Simulation summary

Q: What does r²SCAN-D4//ωB97X-D3(BJ) give for the gas-phase DEA process e⁻ + Si(NC4H8) → Si + NC4H8⁻ (ligand: pyrrolidino) (remark: not checked against measurements)?
A: The thermochemical threshold at 0 K is 3.28 eV.

Q: What does rev-vdW-DF2 give for NiF3 (space group R-3) (remark: open d shells are described poorly without a U)?
A: The cell volume per atom is 10.8 Å³ per atom.

Q: What does RPBE//rev-vdW-DF2 give for CH(ads) on Mo(111) (1.2 nm² cell) (remark: the surface itself rearranges; at best metastable in rev-vdW-DF2)?
A: The adsorbate formation energy averaged over the layer, 10.0 nm⁻², with chemical potentials set by CH4(g) and H2(g) is 1.27 eV, the adsorbate formation energy averaged over the layer, 10.8 nm⁻², with chemical potentials set by CH4(g) and H2(g) is 1.38 eV and the adsorbate formation energy averaged over the layer, 11.6 nm⁻², with chemical potentials set by CH4(g) and H2(g) is 1.42 eV.

Q: What does r²SCAN-D4//ωB97X-D3(BJ) give for gaseous B2H6 (name: diborane) (remark: this method's mean absolute error is over its lab check's limit)?
A: The vertical ionization potential is 11.50 eV.

Q: What does transition-state theory on r²SCAN+rVV10 give for the reaction O-[C3H9Si]* + Ru(EtCp)2 → O-Ru(EtCp)* + [C3H9Si]EtCp (Ru(EtCp)2 = bis(ethylcyclopentadienyl)ruthenium) at a full inhibitor layer of (dimethylamino)trimethylsilane (bound by SiMe3(NMe2) + H* → SiC3H9* + C2H7N; 3.4 per nm²), less one molecule per cell, on Si(100)-(2×1) surface with one OH and one H per dimer and all OH groups aligned on one side of the row (1.18 nm² cell, gas at 10 Pa) (remark: not checked against measurements; from a constrained structure, not a true saddle; the final products' energy is unknown; with estimated vibrations)?
A: The log10 of the net rate per site in s⁻¹ at 150 °C, ignoring competing reactions is -53.0, the log10 of the net rate per site in s⁻¹ at 250 °C, ignoring competing reactions is -43.5 and the log10 of the net rate per site in s⁻¹ at 350 °C, ignoring competing reactions is -37.0.

Task: estimate the LDA result for ZrO2 with the monoclinic P21/c structure, Sc acceptors on 6.25% of the cation sublattice, O-site vacancies (1.56%) providing charge compensation (clamped to the polar phase's (001) plane at +1% biaxial strain, in its own lowest orientation, one quasi-random Zr30Sc2O63 cell) (remark: not checked against measurements).
Answer: mean static relative permittivity at constant strain 19.7, zero-frequency out-of-plane permittivity, strain-clamped, with the long axis along the film normal and an in-plane twofold axis 16.4, average ion-clamped dielectric constant ε∞ 5.26, lowest principal clamped static permittivity ε^S 16.2, middle eigenvalue of the static dielectric tensor at fixed strain 21.0 and highest principal component of the static clamped-strain permittivity 21.8

Q: What does ωB97X-D3(BJ) give for gaseous Co(tBu-dad) (name: (1,4-di-tert-butyl-1,4-diazabutadiene)cobalt) (remark: a ground state's spin is unsure)?
A: The q_Hirshfeld(Co) is 0.18 e, the Hirshfeld charge on the 1,4-di-tert-butyl-1,4-diazabutadiene ligand is -0.18 e, the spin population (Hirshfeld) of the cobalt atom is 2.01 and the Hirshfeld spin population on the 1,4-di-tert-butyl-1,4-diazabutadiene ligand is 0.99.

Q: What does PBEsol on r²SCAN geometries give for vacancy-mediated gold diffusion in TiSi2 (titanium disilicide) (space group Fddd) (on Si's site, paired with a vacancy of Si, axes a < b < c) (remark: not checked against measurements)?
A: The solute–vacancy binding energy (positive = attractive) is 0.86 eV.

Task: estimate the DD-RSH-CAM result for Hf on Mg's site in rutile MgF2 (space group P42/mnm).
Answer: highest stable charge state 2 e and lowest thermodynamically stable charge state -2 e

Task: estimate the transition-state theory with Eckart tunneling on PW6B95-D3(BJ)//ωB97X-D3(BJ) result for the gas-phase reaction Hf(CH3O)3Cp + SiH3OH → Hf(OSiH3)(CH3O)2Cp + CH3OH (second reactant: a molecular model of a lone silanol, in its smallest model; surface modeled: silica) (remark: not checked against measurements; overstated, as the saddle lies below the reactants).
Answer: decadic logarithm of the reaction rate constant in cm³ per molecule per second at 100 °C in the high-pressure limit -13.4, decadic logarithm of the reaction rate constant in cm³ per molecule per second at 200 °C in the high-pressure limit -13.9, decadic logarithm of the reaction rate constant in cm³ per molecule per second at 300 °C in the high-pressure limit -14.2 and decadic logarithm of the reaction rate constant in cm³ per molecule per second at 400 °C in the high-pressure limit -14.4

Q: What does r²SCAN with HSE06 band edges give for nitrogen substituting for oxygen in HfZrO4 (hafnium zirconate) (space group P21) (an ordered alloy, on the 2a site with 2 Zr + 1 Hf + 1 O neighbours at a mean 2.21 Å) (remark: such peaks were too low in GaN; this method missed its lab check on levels)?
A: The PL peak position for radiative electron capture by the 0 charge state is 2.46 eV.

Task: estimate the PBE0-D3(BJ)//ωB97X-D3(BJ) result for the gas-phase dissociative electron attachment e⁻ + GaMe2(acac) → GaMe(acac) + CH3⁻ (acac: acetylacetonato) (remark: not checked against measurements).
Answer: thermochemical threshold at 0 K 3.34 eV

Q: What does r2SCAN give for a Zn atom (bonded to 4 O; 3.78 Å from the defect) at an O vacancy holding one H (charge +1; as H on metal; the missing O was bonded to 3 In and 1 Zn; nearest metals Zn at 1.7 Å, In at 2.2 Å, In at 2.5 Å, In at 2.6 Å and In at 3.4 Å) in In-Ga-Zn oxide (amorphous, 3:1:2 metal atomic ratio) (remark: not checked against measurements; a learned potential made the glass; includes a lasting rearrangement of the glass; without the cell's charged background, about 0.2 eV higher per unit of positive charge; with the core hole its sign may differ)?
A: The initial-state Zn 1s binding energy relative to the average for zinc in the defect-free film is 0.15 eV and the initial-state contribution to the Zn 1s binding energy shift, referenced to the same atom with no defect present is 0.14 eV.

Q: What does r²SCAN+rVV10 on rev-vdW-DF2 geometries give for an ordered monolayer of the phosphonic acid C10H6F17O3P (R-PO(OH)2 → RPO3H* + ½ H2, R = 1H,1H,2H,2H-perfluorodecyl) on bare W(110) (remark: not checked against measurements; a small difference, which magnifies errors)?
A: The reaction energy per additional molecule as coverage goes from 2.36 to 2.83 nm⁻² (negative if favourable) is -2.8 eV and the reaction energy per additional molecule as coverage goes from 2.83 to 3.54 nm⁻² (negative if favourable) is -3.9 eV.

Task: estimate the r²SCAN-D4//ωB97X-D3(BJ) result for the gas-phase dissociative ionization e⁻ + Si(SiMe3)F3 → SiF3 + SiMe3⁺ + 2 e⁻ (remark: not checked against measurements).
Answer: thermochemical threshold at 0 K 9.77 eV

Task: estimate the DD-RSH-CAM result for hydrogen substituting for sulfur in tungstenite (tungsten(IV) sulfide) (space group P63/mmc) (remark: this method missed its lab check on levels).
Answer: ZPL energy for hole capture by the -1 charge state 0.98 eV, relaxation energy E_rel (hole capture, initial charge -1) 0.07 eV, peak photon energy emitted if hole capture by the -1 charge state is radiative 0.91 eV and emission bandwidth at 300 K for hole capture by a center of charge -1 0.14 eV

Task: estimate the LAK on r²SCAN geometries result for an O atom (bonded to 1 In, 2 Ga and 1 Zn at 1.91 to 2.33 Å) in amorphous InGaZnO4 (defect-free, quenched sample 1) (remark: such values missed their lab check; a learned potential made the glass).
Answer: C_Q(¹⁷O) -2.95 MHz

Q: What does r²SCAN+rVV10//rev-vdW-DF2 give for the reaction Al(N(CH3)2)2* → Al(N(CH3)2)* + N(CH3)2* on Al-terminated RuAl(100) (remark: the same calculation in rev-vdW-DF2 missed its lab check)?
A: The forward activation barrier from the adsorbed reactant is 1.16 eV.

Q: What does harmonic transition-state theory on RPBE//rev-vdW-DF2 give for the surface dissociation step CHCCHCC* + * → CCCHCC* + H* on Al/Ni-terminated NiAl(110)?
A: The 200 °C forward rate constant, log10(k/s⁻¹) is 2.7, the 300 °C forward rate constant, log10(k/s⁻¹) is 4.5, the 400 °C forward rate constant, log10(k/s⁻¹) is 5.9 and the log₁₀(k_−1/s⁻¹), reverse step, per site with θ = 1 for each reacting adsorbate, T = 300 °C is 6.6.

Q: What does DD-PBE0 on HSE06 geometries give for boron substituting for germanium paired with an interstitial hydrogen atom in zinc-blende SiGe (space group F-43m) (an ordered alloy, charge -1, spin 1/2, about C3v symmetry, nucleus: Si with 1 B at 2.05 Å and 3 Ge at 2.40 to 2.44 Å, 4.05 Å from the atom with the most spin, mean of 3 alike) (remark: this charge is never the stable one; probably depends on the cell's size)?
A: The site spin magnetisation (Voronoi-cell integration) is 0.010 electrons.

Task: estimate the rev-vdW-DF2 result for NiCp adsorbed on Ni/Si-terminated NiSi(111) (remark: this method missed its lab check).
Answer: formation energy, ΔE_form, using solid Ni, CH4 gas and H2 gas as references 4.07 eV

Q: What does r²SCAN + Landauer transport give for the bcc Mo(110) / Mo-terminated A15 Mo3Si(001) junction (listed from the bottom up, matched at 20:6 surface cells, strained by up to 2%, each crystal's close-packed rows turned from the last one's by 10°) (remark: this method missed its lab check on sharp joins of pure metals; an idealized interface; may not be converged)?
A: The area-specific resistance is 1.42 fΩ m², the R̄ (incident from bottom Mo) is 64.7 %, the mean backscattering probability for electrons from the upper Mo3Si is 49.8 % and the area-normalised Landauer conductance, G/A is 0.4021 ×10¹⁵ S/m².

Q: What does r²SCAN+rVV10 give for Si2H6 adsorbed on bare AlN(10-10) (coverage 1.08 per nm², intact) (remark: at best metastable, as a reacted form is lower in r2SCAN+rVV10)?
A: The shortest H-Al bond length between adsorbate and surface is 1.94 Å, the largest adsorption-induced change in Si-H bond length is 0.023 Å and the largest Δd(Si-Si) on adsorption is 0.018 Å.

Q: What does PBEsol give for a random distribution of molybdenum vacancies in Mo3Si (trimolybdenum silicide) (space group Pm-3n) (3.1 per 100 lattice sites, or 4% of the Mo sites)?
A: The ρ is 8.97 g/cm³ and the relative volume difference from the pristine crystal with the same number of sites (uncertain by 0.5 percentage points or more) is -1.3 %.